Calculated properties

formula; space group; system; method; result
matlockite PbFCl; -; -0.75% (001) biaxial strain; LDA; frequency of the lowest Γ-point optical mode (negative values denote imaginary frequencies) 57.39 cm-1
V2Co3Cu3; C2/m; -1.5% uniaxial strain along [001]; PET-OMat-S (machine-learned potential); "strain energy 0.999 meV atom⁻¹; tension-positive uniaxial stress -1.797 GPa"